Calculated properties

At the PET-MAD-S 1.6 (machine-learned potential) level, Li2RaPbSe4 in I-42m shows a Hill-averaged shear modulus G_H of 13.71 GPa, an E_VRH of 35.42 GPa, a C11 of 50.68 GPa, a C12 of 22.05 GPa, a C13 of 19.25 GPa and a C33 of 36.52 GPa.

At the SevenNet-0 (machine-learned potential) level, AlGeP in R3m shows a Hill-averaged shear modulus G_H of 26.96 GPa, an E_VRH of 72.28 GPa, a C11 of 111.0 GPa, a C12 of 57.77 GPa, a C13 of 52.27 GPa and a C33 of 133.8 GPa.

At the PET-MAD-S 1.6 (machine-learned potential) level, PbMg4Te2Se3 in Cm shows a Hill-averaged shear modulus G_H of 9.98 GPa, an E_VRH of 27.29 GPa, a ν_VRH of 0.368, a longitudinal wave velocity of the polycrystalline aggregate of 3.346 km/s, a S-wave velocity of the polycrystalline material of 1.530 km/s and a Debye temperature from elastic constants of 163.3 K.

At the MACE-MPA-0 (machine-learned potential) level, Co2NiCu3Sn6 in R-3 shows a Hill-averaged shear modulus G_H of 36.30 GPa, an E_VRH of 96.10 GPa, a Γ-point frequency of the computational cell's topmost phonon branch of 212.3 cm⁻¹, a mixing energy relative to NiCuSn2 and CoCuSn2 in the P-3m1 structure of -3.007 meV/atom, a ν_VRH of 0.324 and a longitudinal wave velocity of the polycrystalline aggregate of 4.112 km/s.

According to PET-MAD-S 1.6+D3(BJ) (machine-learned potential), Sr3Al2MoO9 in P-3m1 has a Hill-averaged shear modulus G_H of 112.6 GPa, an E_VRH of 277.7 GPa, a C11 of 345.0 GPa, a C12 of 98.41 GPa, a C13 of 78.43 GPa and a C33 of 358.4 GPa.

At the SevenNet-l3i5 (machine-learned potential) level, MgCdCo2O4 in R3m (remark: not the ground state) shows a Hill-averaged shear modulus G_H of 27.42 GPa, an E_VRH of 76.14 GPa, a C11 of 153.4 GPa, a C12 of 83.14 GPa, a C13 of 87.55 GPa and a C33 of 214.7 GPa.

At the DFT (r2SCAN) level, BaZnAgSnGe in Imm2 (remark: doubtful: the cell is unstable against strain in DFT) shows a Hill-averaged shear modulus G_H of 25.86 GPa, an E_VRH of 67.20 GPa, a ν_VRH of 0.300, a longitudinal wave velocity of the polycrystalline aggregate of 3.635 km/s, a S-wave velocity of the polycrystalline material of 1.944 km/s and a Debye temperature from elastic constants of 223.0 K.

According to PET-OMat-S (machine-learned potential), ZrRh2Cu in P4/mmm has a Hill-averaged shear modulus G_H of 73.91 GPa, an E_VRH of 194.6 GPa, a C11 of 240.1 GPa, a C12 of 131.2 GPa, a C13 of 151.9 GPa and a C33 of 238.6 GPa.

According to PET-OMat-S (machine-learned potential), Sc2Se3 in P2_1/m has a Hill-averaged shear modulus G_H of 21.82 GPa, an E_VRH of 55.28 GPa, a ν_VRH of 0.267, a longitudinal wave velocity of the polycrystalline aggregate of 3.982 km/s, a S-wave velocity of the polycrystalline material of 2.247 km/s and a Debye temperature from elastic constants of 254.1 K.

At the PET-OMAD-S (machine-learned potential) level, Cs2Mg2Si2O7 in P-31m shows a Hill-averaged shear modulus G_H of 58.82 GPa, an E_VRH of 149.4 GPa, a C11 of 200.1 GPa, a C12 of 81.03 GPa, a C13 of 40.38 GPa and a C33 of 250.9 GPa.

At the PET-OMat-S+D3(BJ) (machine-learned potential) level, Mg2Ga2S2Se3 in P-3m1 shows a Hill-averaged shear modulus G_H of 21.61 GPa, an E_VRH of 54.78 GPa, a C11 of 96.22 GPa, a C12 of 34.05 GPa, a C13 of 15.22 GPa and a C33 of 53.54 GPa.

At the SevenNet-l3i5 (machine-learned potential) level, InTaSe4 in P2/c shows a Hill-averaged shear modulus G_H of 7.20 GPa, an E_VRH of 20.33 GPa, a ν_VRH of 0.412, a longitudinal wave velocity of the polycrystalline aggregate of 2.698 km/s, a S-wave velocity of the polycrystalline material of 1.044 km/s and a Debye temperature from elastic constants of 119.5 K.

According to PET-MAD-S 1.6 (machine-learned potential), Ag2CuSbSe4 in I-42m has a Hill-averaged shear modulus G_H of 13.96 GPa, an E_VRH of 38.47 GPa, a C11 of 60.92 GPa, a C12 of 44.56 GPa, a C13 of 47.95 GPa and a C33 of 71.14 GPa.

At the SevenNet-0 (machine-learned potential) level, Zn3BeN2O in P4/mmm shows a Hill-averaged shear modulus G_H of 35.08 GPa, an E_VRH of 97.51 GPa, a C11 of 240.1 GPa, a C12 of 87.69 GPa, a C13 of 112.3 GPa and a C33 of 225.2 GPa.

At the Stillinger-Weber (force field) level, CdZn4SSe4 in I-4m2 shows a Hill-averaged shear modulus G_H of 30.77 GPa, an E_VRH of 80.08 GPa, a C11 of 109.8 GPa, a C12 of 40.26 GPa, a C13 of 51.05 GPa and a C33 of 100.6 GPa.

At the rVV10 level, Ga4Br3Cl in Cm shows a Hill-averaged shear modulus G_H of 10.63 GPa, an E_VRH of 26.59 GPa, a Γ-point frequency of the computational cell's topmost phonon branch of 292.9 cm⁻¹, a mixing energy relative to GaCl and GaBr in the Cmcm structure of 2.339 meV/atom and a ν_VRH of 0.251.

At the PET-MAD-S 1.6 (machine-learned potential) level, GaAl4As5 in Imm2 shows a Hill-averaged shear modulus G_H of 39.88 GPa, an E_VRH of 99.91 GPa, a ν_VRH of 0.252, a Vickers hardness predicted by an empirical model of 6.023 GPa, a longitudinal wave velocity of the polycrystalline aggregate of 5.485 km/s and a S-wave velocity of the polycrystalline material of 3.156 km/s.

According to DFT (PBEsol), InAl4N5 in Imm2 has a Hill-averaged shear modulus G_H of 102.3 GPa, an E_VRH of 259.3 GPa, a ν_VRH of 0.268, a Vickers hardness predicted by an empirical model of 15.44 GPa and a longitudinal wave velocity of the polycrystalline aggregate of 8.669 km/s.

At the MACE-MPA-0 (machine-learned potential) level, CdHg2ZnTe4 in Amm2 shows a Hill-averaged shear modulus G_H of 14.45 GPa, an E_VRH of 38.26 GPa, a ν_VRH of 0.324, a longitudinal wave velocity of the polycrystalline aggregate of 2.933 km/s, a S-wave velocity of the polycrystalline material of 1.498 km/s and a Debye temperature from elastic constants of 152.6 K.

According to DFT (PBEsol), Sr2CN2ClBr in Cm has a Hill-averaged shear modulus G_H of 16.55 GPa, an E_VRH of 44.08 GPa, a ν_VRH of 0.331, a longitudinal wave velocity of the polycrystalline aggregate of 4.242 km/s and a S-wave velocity of the polycrystalline material of 2.130 km/s.

According to DFT (r2SCAN), Ba2ZrPtO6 in Fm-3m has a Hill-averaged shear modulus G_H of 96.78 GPa, an E_VRH of 245.2 GPa, a C11 of 342.8 GPa, a C12 of 91.23 GPa and a C44 of 81.14 GPa.

According to PET-OMat-S+D3(BJ) (machine-learned potential), Li4CaSb2 in R-3m has a Hill-averaged shear modulus G_H of 29.40 GPa, an E_VRH of 68.75 GPa, a C11 of 88.57 GPa, a C12 of 13.02 GPa, a C13 of 9.91 GPa and a C33 of 71.08 GPa.

At the PET-OMat-S (machine-learned potential) level, TaNbSi3C5 in P3m1 shows a Hill-averaged shear modulus G_H of 90.53 GPa, an E_VRH of 234.4 GPa, a C11 of 348.4 GPa, a C12 of 104.3 GPa, a C13 of 104.6 GPa and a C33 of 388.9 GPa.

At the PET-MAD-S 1.6 (machine-learned potential) level, Hg5S2Se2Te in Imm2 shows a Hill-averaged shear modulus G_H of 12.99 GPa, an E_VRH of 35.70 GPa, a ν_VRH of 0.374, a longitudinal wave velocity of the polycrystalline aggregate of 2.904 km/s, a S-wave velocity of the polycrystalline material of 1.303 km/s and a Debye temperature from elastic constants of 141.8 K.

At the DFT (PBEsol) level, MgHfF6 in Fm-3m shows a Hill-averaged shear modulus G_H of 38.00 GPa, an E_VRH of 98.13 GPa, a C11 of 192.4 GPa, a C12 of 21.33 GPa and a C44 of 20.52 GPa.

At the PET-OMat-S (machine-learned potential) level, Pb2SiGe2 in Cm shows a Hill-averaged shear modulus G_H of 16.54 GPa, an E_VRH of 43.75 GPa, a ν_VRH of 0.322, a longitudinal wave velocity of the polycrystalline aggregate of 3.103 km/s, a S-wave velocity of the polycrystalline material of 1.589 km/s and a Debye temperature from elastic constants of 170.9 K.

According to PET-OMAD-S (machine-learned potential), Ti2SiGe in P2/m has a Hill-averaged shear modulus G_H of 39.17 GPa, an E_VRH of 106.5 GPa, a ν_VRH of 0.359, a longitudinal wave velocity of the polycrystalline aggregate of 5.684 km/s, a S-wave velocity of the polycrystalline material of 2.666 km/s and a Debye temperature from elastic constants of 363.9 K.

At the PET-MAD-S 1.6+D3(BJ) (machine-learned potential) level, In2Ga3N5 in I-4m2 shows a Hill-averaged shear modulus G_H of 82.52 GPa, an E_VRH of 213.1 GPa, a C11 of 310.2 GPa, a C12 of 59.72 GPa, a C13 of 138.4 GPa and a C33 of 239.2 GPa.

According to PET-OMAD-S (machine-learned potential), KNaLi2Be4Sb3P in Cm has a Hill-averaged shear modulus G_H of 24.85 GPa, an E_VRH of 61.66 GPa, a Γ-point frequency of the computational cell's topmost phonon branch of 541.8 cm⁻¹, a ν_VRH of 0.241, a longitudinal wave velocity of the polycrystalline aggregate of 4.447 km/s and a S-wave velocity of the polycrystalline material of 2.599 km/s.

According to DFT (PBEsol), YIn2AlN4 in Cmmm has a Hill-averaged shear modulus G_H of 102.7 GPa, an E_VRH of 260.6 GPa, a ν_VRH of 0.269, a longitudinal wave velocity of the polycrystalline aggregate of 6.817 km/s and a S-wave velocity of the polycrystalline material of 3.830 km/s.

At the DFT (PBEsol) level, CsRb5Au2Br4 in C2/m shows a Hill-averaged shear modulus G_H of 6.05 GPa, an E_VRH of 15.63 GPa, a Γ-point frequency of the computational cell's topmost phonon branch of 88.50 cm⁻¹, a mixing energy relative to Rb3AuBr2 and Cs3AuBr2 in the Immm structure of 1.584 meV/atom, a ν_VRH of 0.291 and a longitudinal wave velocity of the polycrystalline aggregate of 2.194 km/s.

According to PET-OMat-S (machine-learned potential), TiRhAs in F-43m has a Hill-averaged shear modulus G_H of 47.18 GPa, an E_VRH of 126.8 GPa, a C11 of 175.8 GPa, a C12 of 115.8 GPa, a C44 of 63.89 GPa and a ν_VRH of 0.344.